Computed values

| formula | space group | case | method | remark | result | measured |
|---|---|---|---|---|---|---|
| MnNaSb(100) slab | P4/nmm, tetragonal | film thickness 6.5 Å | PBEsol | not the ground state | DOS within ~0.2 eV of E_F 0.442 states/eV per atom; spin polarization ratio near the Fermi energy 41.03 %; maximum local spin moment 3.093 μ_B | - |
| Ge7C | Cm | - | PBEsol | - | V/N 20 Å3/atom | - |
| stishovite (SiO2) | P42/mnm | (001) surface, 5.4 Å film | r²SCAN | - | valence band maximum below the vacuum level 8.3 eV | SiO2 (amorphous): ionisation energy 9.4 eV |
| CoFe2Mn(110) slab | P4mm, tetragonal | film thickness 7.9 Å | PBEsol | - | work function φ 4.9 eV | - |
| AlGa2AsSb2 | P3m1, trigonal | - | PET-OMat-S (machine-learned potential) | - | elastic stiffness constant C44 27.08 GPa; VRH Poisson's ratio 0.247; empirically estimated Vickers hardness 4.506 GPa; longitudinal sound speed in the polycrystalline material 4.307 km s⁻¹; v_t (polycrystal) 2.497 km s⁻¹; θ_D^el 271.6 K | - |
| Al3InAsPSb2 | Pmm2, orthorhombic | S(As) defect, 1 of 4 replaced | PBE | - | substitutional energy 0.4 eV | - |
| Sn2S3Se | Cm, monoclinic | - | HSE06@PBE | - | theoretical band-gap energy 1.8 eV | - |
| As | - | Te(As) defect in a sheet, 1 of 32 replaced | PBE | doubtful | work function φ 4.1 eV | - |
| ZrSnS2Se2 | P2/m | P substituting for Se, 1 in 8 | r2SCAN+D3(BJ) | - | substitutional energy 2.1 eV | - |
| willemite-II Si3N4 | - | C(N) defect, 1 of 16 replaced | AM05 | - | total spin magnetic moment of the cell 0.999 μ_B; maximum local spin moment 0.337 μ_B | - |
| Ta2NbC3 | P-3m1 | - | LDA | doubtful: it includes the strain energy of another functional's geometry | formation energy -0.7 eV atom⁻¹ | - |
| siderite (FeCO3) | R-3c, rhombohedral | - | PBE | - | maximum local spin moment 3.595 μ_B | ordered moment 5 μB (calcite type, for Fe, neutron diffraction) |
| Pt3Sc2Si2 | - | (010) surface slab, approximately 13 Å thick, with Y on the outermost Sc sites | PBEsol | - | DOS within ~0.2 eV of E_F 0.410 states/eV per atom | - |
| PtZrGe(110) slab | F-43m, cubic | film thickness 4.3 Å | PBEsol | - | EA 4.0 eV | - |
| WNbSe3Te | Pm, monoclinic | - | PBE+D3(BJ) | - | DOS within ~0.4 eV of E_F 0.423 states/eV per atom | - |
| matlockite-type BaFCl | - | neutral V(Ba) defect, 24-atom supercell | LDA | - | total spin magnetic moment of the cell 2 μ_B; maximum local spin moment 0.245 μ_B | - |
| In2GaSc3N6 | Pm, monoclinic | - | PBEsol | - | formation energy -1.0 eV atom⁻¹ | - |
| Ge2Si3 | Cm, monoclinic | neutral V(Ge) defect (next to 4 Ge), Si-rich limit, 30-atom supercell | PBEsol | - | defect formation energy 2.7 eV | - |
| Hf2LaNaO6 | Imm2, orthorhombic | - | MACE-MPA-0 (machine-learned potential) | - | V/N 13 Å3/atom | - |
| CdMg4S5(11-20) slab | R3m, rhombohedral | film thickness 6.1 Å | revTPSS | - | valence band maximum below the vacuum level 6.1 eV | - |
| RuTe2 | - | (010) surface slab, approximately 13 Å thick, with Se on the outermost Te sites | PBEsol | - | mean NN distance 2.553 Å; z_max − z_min of the atomic positions 10.83 Å; distance from a substituted site to the nearest host atom in the film 2.478 Å | - |
| NbTaLi2O6 | R3, rhombohedral | Ti(Nb) defect, 1 of 4 replaced | PBEsol | doubtful | total spin magnetic moment of the cell 0.999 μ_B; maximum local spin moment 0.101 μ_B | - |
| GaAl2Sb2As | P3m1 | neutral Ga interstitial, 24-atom cell | PBE | doubtful | total spin magnetic moment of the cell 0.194 μ_B; maximum local spin moment 0.015 μ_B | - |
| MgSiO3(001) slab | C2/m, monoclinic | film thickness 11.1 Å | HSE06@PBE | - | EA 3.1 eV | - |